First-principles data

AlN (aluminium nitride), N vacancy (V_N), charge +2, spin 1/2, about C3v symmetry, nucleus: Al with 4 N at 1.87 to 1.92 Å, 2.97 Å from the atom with the most spin, mean of 6 alike by DFT-HSE06 (remark: rough, as it's sensitive to the k-mesh; the isotropic part lacks core polarization) => smallest-magnitude principal value of the ²⁷Al hyperfine tensor 6.66 MHz, intermediate-magnitude principal component of A(²⁷Al) 6.79 MHz, largest-magnitude principal component of A(²⁷Al) 8.25 MHz
amorphous gallium zinc oxide with an atomic Ga:Zn ratio of 2:1, O atom (neighbours Ga at 1.80 Å (which has 4 O), Zn at 1.86 Å (3 O), Zn at 1.91 Å (4 O); 2.9 Å from the defect) at interstitial H (charge 0; as H on metal; nearest metals Zn at 1.7 Å, Zn at 2.8 Å, Ga at 3.2 Å, Ga at 3.3 Å and Ga at 3.4 Å) by LAK on r²SCAN geometries (remark: a learned potential made the glass; this form is never the stable one in HSE06) => atomic s spin population ρ_s in the PAW sphere 0.001 electrons, p contribution to the atom's net spin in its projector augmented-wave (PAW) sphere 0.047 electrons
reaction Pt(CH3)2(Cp)* → Pt(CH3)2* + (Cp)* on Si-terminated PtSi(011) (axes b < a < c) by RPBE//rev-vdW-DF2 (remark: this method puts whole depositions too far uphill; a pose with a barely broken bond is lower) => reaction energy relative to isolated adsorbed species, without coadsorbate interactions -1.01 eV
α-aluminum(III) oxide, substitutional F impurity at the O site (F_O), charge 0, spin 1/2, about C2 symmetry, nucleus: Al with 5 O at 1.82 to 2.02 Å, with the most spin, mean of 2 alike by PBEsol on HSE06 geometries (remark: this charge is never the stable one; the isotropic part lacks core polarization) => isotropic component of the aluminum-27 hyperfine interaction 528 MHz, axial hyperfine coupling constant b of ²⁷Al with A∥ = a + 2b 17.7 MHz
gaseous RuBr2(CO)4, name: dibromotetracarbonylruthenium by binary-encounter-Bethe (BEB) theory on Hartree-Fock orbitals with an ωB97M-V threshold (remark: not checked against measurements; Hartree-Fock's electronic state may differ from DFT's) => 70 eV total electron ionisation (EI) cross-section 21.7 Å², 100 eV total electron ionisation (EI) cross-section 21.5 Å², 200 eV total electron ionisation (EI) cross-section 17.6 Å², 500 eV total electron ionisation (EI) cross-section 10.6 Å², 1000 eV total electron ionisation (EI) cross-section 6.53 Å²
otherwise clean Si(001)-2×1, with its top layer of Ge, reaction SiCl2* → SiCl* + Cl* (decomposition of an adsorbed fragment; the group's Cl moves to a surface Ge atom that is bonded to its site) bridging neighbouring atoms of two dimers in one row (Ge and Ge), 2.36 nm² cell by HSE06-D3(BJ)//r²SCAN+rVV10 (remark: not checked against measurements; the reference surface relaxed to a lower form) => energy change of the reaction 0.06 eV
cyclo[CCHCHCHCH] adsorbed on Si-terminated CoSi2(111) precovered with 2.0 Co(Cp) per nm², 1.49 nm² cell by RPBE//rev-vdW-DF2 (remark: the same calculation in rev-vdW-DF2 missed its lab check on clean surfaces) => E_f (vs. CH4(g), H2(g)) 7.55 eV
fluorinated monoclinic ZrO2(-111), with 18.0 F per nm², reaction Zr* + NH3(g) → Zr(NH3)* at a top Zr atom (originally bonded to already come out onto the surface, 6.4 Å from its site, and has 6 F), in a rebuilt form of the surface, 1.33 nm² cell by HSE06-D3(BJ)//r²SCAN+rVV10 (remark: not checked against measurements; includes a rearrangement of the surface; the surface has many rebuilt forms, and lower ones may exist; the surface is metastable, as it has a lower form) => reaction energy of the ligand uptake step -1.28 eV
(2×2)-O/Ru(0001) (0.25 ML, hcp hollow), F atom (in F3S; bonded to S; one of 3 alike) of reacted SF4 (split into F3S (on Ru) and F (on Ru)), coverage 0.99 per nm² by RPBE ΔSCF on r²SCAN+rVV10 geometries (remark: not checked against measurements; other products may be lower) => F 1s CLS w.r.t. site-averaged S-bound F in SF4(g) (adsorbate-free surface WF added) -2.70 eV
polar orthorhombic ZrO2 with Ti substituting for 6.25% of the cations, (111) film at -2% biaxial strain, one quasi-random Zr30Ti2O64 cell, uniform polarization reversal with the polar and spacer layers swapping roles by HSE06 on r²SCAN+rVV10 geometries (remark: not checked against measurements) => ferroelectric switching barrier 25.5 meV per formula unit
NH2 adsorbed on GaN(0001), with NH2 on three in four of the top Ga atoms and NH3 on the rest, coverage 0.95 per nm², intact by r²SCAN+rVV10 (remark: the slab has an unscreened polarization field) => Bader charge on the adsorbate (net, positive for electron loss) -0.06 e, adsorbate-induced shift of the vacuum level -0.04 eV, absolute Hirshfeld spin moment of the adsorbate 0.89 Bohr magnetons
Se/SiO2 (one atom on a pristine free-standing hexagonal bilayer), where it lands by rev-vdW-DF2 on r²SCAN+rVV10 geometries => M_tot (spin) 2 Bohr magnetons
the reaction Si2H6* + Cl* → SiH3SiH2* + HCl* on Si-terminated C54-TiSi2(111) by rev-vdW-DF2 (remark: this method missed its lab check; only an estimate, as no saddle converged) => energy barrier measured from the isolated adsorbed reactants 1.04 eV
nickel–zinc neutral-atom pair in isolation, lowest electronic state found by scalar-relativistic r²SCAN => ε_HOMO(R = 0.6 Å) -6.74 eV, ε_HOMO(R = 0.7 Å) -6.21 eV, ε_HOMO(R = 0.8 Å) -5.47 eV, ε_HOMO(R = 0.9 Å) -5.07 eV, ε_HOMO(R = 1 Å) -4.76 eV, ε_HOMO(R = 1.1 Å) -4.03 eV
a-In-Zn-O with an In:Zn atomic ratio of 1:5 by DFT-r2SCAN (remark: a learned potential made the glass; not checked against measurements) => average electron effective mass 0.193 m₀
the gas-phase dissociative electron attachment e⁻ + Ta(NtBu)(NH2)2 → Ta(NtBu)(NH2) + NH2⁻ by PBE0-D3(BJ)//ωB97X-D3(BJ) (remark: not checked against measurements) => 0 K thermochemical threshold energy 3.97 eV
gaseous BH3, name: borane by r²SCAN-D4//ωB97X-D3(BJ) (remark: this method's mean absolute error is over its lab check's limit) => VIE 12.94 eV
α-quartz silicon(IV) oxide, substitutional C impurity at the O site (C_O), charge 0, spin 1, about C1 symmetry, nucleus: Si with 3 O at 1.61 to 1.62 Å and 1 C at 1.79 Å, 1.79 Å from the atom with the most spin, the higher in isotropic coupling's size of 2 such by r²SCAN on HSE06 geometries => net spin within the atom's Voronoi cell 0.036 electrons
amorphous 10:1:1 indium-gallium-zinc oxide, O atom (bonded to 3 In and 1 Zn; 2.44 Å from the defect) at interstitial H (charge +1; as a hydroxyl; nearest metals Zn at 2.2 Å, In at 2.5 Å, In at 2.6 Å, In at 2.7 Å and In at 2.9 Å) by LAK on r²SCAN geometries (remark: such values missed their lab check; a learned potential made the glass) => ¹⁷O C_Q 2.80 MHz
amorphous In2O3, O atom (bonded to 4 In; 3.02 Å from the defect) at an O vacancy (charge 0; the missing O was bonded to 3 In; nearest metals In at 1.5 Å, In at 1.8 Å, In at 3.0 Å, In at 3.6 Å and In at 3.7 Å) by DFT-r2SCAN (remark: such values missed their lab check; a learned potential made the glass) => ¹⁷O C_Q -2.58 MHz, η_Q 0.87
ionization of aqueous C10H16N2O8 to C10H15N2O8⁻ and H⁺, ligand, in any protonation state: ethylenediaminetetraacetate by LC-ωPBE-D3(BJ)/SMD//B3LYP-D4 with no outer waters and a literature proton hydration energy (remark: the same calculation in ωB97M-V/SMD missed its lab check; the method's mean absolute error on like measurements is 3.8 log units) => −log₁₀ K_a (T = 25 °C) 4.5
diamond cubic Si in Fd-3m, interstitial Zn, charge +1, spin 1/2, about Td symmetry, nucleus: Si with 4 Si at 2.35 to 2.36 Å, 4.83 Å from the atom with the most spin, mean of 4 alike by DFT-HSE06 (remark: probably depends on the cell's size) => net spin within the atom's Voronoi cell 0.045 electrons, s contribution to the site's PAW-sphere spin magnetisation 0.007 electrons, l = 1 component of the spin population in the atom's PAW sphere 0.016 electrons
Ti(cyclo[CCHCHCHCH])Cp adsorbed on Si-terminated TiSi(210) (axes b < c < a) by rev-vdW-DF2 => Bader charge on the adsorbate (net) -0.60 e, ΔΦ (after minus before adsorption) at one adsorbate per 1.95 nm² -0.54 eV, largest harmonic frequency of the adsorbed species 3146 1/cm
monoclinic (P21/c) ZrO2 with Sb on 18.8% of the cation sites and compensating vacancies on 4.69% of the O sites, stress-free, one quasi-random Zr26Sb6O61 cell by r²SCAN+rVV10 (remark: not checked against measurements) => VRH bulk modulus 166 GPa, shear modulus G (VRH) 71 GPa
homogeneous gas reaction in which SnCl2 and Al(CH3)3 swap ligands to yield Sn(CH3)Cl and Al(CH3)2Cl by PBE0-D3(BJ)//ωB97X-D3(BJ) (remark: not checked against measurements) => molar reaction enthalpy Δ_rH at T = 298 K -14.5 kJ mol⁻¹
the reaction SiH2N(C(CH3)(NCH(CH3)2))(CH(CH3)2)* → SiHN(C(CH3)(NCH(CH3)2))(CH(CH3)2)* + H* on Si-terminated NiSi2(111) by harmonic transition-state theory on rev-vdW-DF2 (remark: this method missed its lab check on barriers) => log10(k_f/s⁻¹) at 200 °C 7.0, log10(k_f/s⁻¹) at 300 °C 8.1, log10(k_f/s⁻¹) at 400 °C 8.9, 300 °C reverse rate constant per site at unit coverages, log10(k/s⁻¹) 8.1
a-HfO2/a-In2O3 stack, O atom (bonded to 2 In at 2.09 to 2.10 Å and 1 Hf at 2.16 Å; 4.0 Å from the defect's centre; 1.4 Å into the amorphous In2O3 from the interface) at an O vacancy with added 2 F (charge 0; 0.8 Å into the amorphous In2O3 from the interface) in a stack by r²SCAN ΔSCF on HSE06 geometries (remark: atoms' shifts narrowly missed their lab check; one small model of the interface) => O 1s core-level shift relative to the same atom in the defect-free structure -0.47 eV
ZnInGaO4 (IGZO) in R3m, substitutional Fe impurity at the In site (Fe_In), ordered model, charge +2, 3 unpaired electrons, no free-carrier scattering, 1e20 defects/cm³ by PBEsol (partly with r²SCAN force constants) + T-matrix and Boltzmann transport (remark: the same calculation in r2SCAN missed its lab check on dopants that give free carriers; the defect's scattering is probably a little low; leaves out scattering by the defect's spin or reorientation; the change in the bonds probably reaches beyond the atoms calculated; the real, disordered material conducts heat much less well) => average defect scattering rate of 0.5 THz phonons from the force-constant difference alone 0.064 ns⁻¹, average defect scattering rate of 1 THz phonons from the force-constant difference alone 0.86 ns⁻¹, average defect scattering rate of 1.5 THz phonons from the force-constant difference alone 4.5 ns⁻¹, average defect scattering rate of 2 THz phonons from the force-constant difference alone 29 ns⁻¹, average defect scattering rate of 3 THz phonons from the force-constant difference alone 43 ns⁻¹, average defect scattering rate of 4 THz phonons from the force-constant difference alone 88 ns⁻¹
beta-Si3N4 in P63/m, C on N's site next to C on N's site, charge 0, on the N site with 3 Si at 1.73 Å, atom: N with 3 Si at 1.70 to 1.72 Å, 2.8 Å from the defect by DFT-r2SCAN => ground-state Bader charge of N -2.31 e, change in N Bader charge relative to the perfect crystal 0.00 e
substrate-free 1L 2H-MoS2 containing an intralayer N interstitial by r²SCAN+rVV10 (remark: the same atoms are lower as another defect; not checked against measurements) => binding energy of the free neutral atom to the sheet (positive if bound) 0.96 eV
SiH adsorbate on a Sc/Si-terminated ScSi(010) slab (bulk axes c < a < b) by optB88-vdW//rev-vdW-DF2 (remark: the same calculation in rev-vdW-DF2 missed its lab check; the program warned about an electronic state) => E_f (vs. SiH4(g), H2(g)) -0.78 eV
bare tungsten(110), tetrakis(dimethylamido)hafnium adsorbed on a full inhibitor layer of pyrrole (bound by pyrrole → C4H4N* + ½ H2; 4.7 per nm²), less one molecule per cell,, 1.48 nm² cell by transition-state theory on rev-vdW-DF2//r²SCAN+rVV10 (remark: not checked against measurements; with estimated vibrations) => Arrhenius E_des for intact molecular desorption at 250 °C 0.85 eV, log10 of the rate constant for non-dissociative desorption in s⁻¹ at 150 °C 8.9, log10 of the rate constant for non-dissociative desorption in s⁻¹ at 250 °C 10.9, log10 of the rate constant for non-dissociative desorption in s⁻¹ at 350 °C 12.2